DFT results

[LAK on r2SCAN geometries] amorphous oxide of Ga and Zn in the atomic ratio 5:1, O atom (bonded to 3 Ga; 3.08 Å from the defect) at an O vacancy with one H 3.9 Å away (charge -1; as H on metal; the missing O was bonded to 2 Ga and 2 Zn; the metals nearest to the vacant site are Ga at 1.4 Å, Ga at 1.7 Å, Ga at 2.1 Å, Ga at 3.0 Å and Ga at 3.6 Å) (remark: such values missed their lab check; a learned potential made the glass; metals trap two of the electrons): electric quadrupole coupling constant C_Q of the O-17 nucleus = 5.02 MHz
[ωB97M-V/SMD//B3LYP-D4 with no outer waters] aqueous [Bi(C2H4NO2)(OH)(H2O)3]⁺, pentagonal pyramidal, singlet, ligand bound by 1 amine N and 1 carboxyl O; ligand, in any protonation state: glycinate: Wiberg bond index between Bi and the carboxyl O of the ligand = 0.37, Wiberg bond index between Bi and the amine N of the ligand = 0.40, Wiberg index W_Bi–OH = 0.71, minimum Bi–water Wiberg bond order = 0.14, highest Wiberg bond index (WBI) between Bi and a coordinated water molecule = 0.19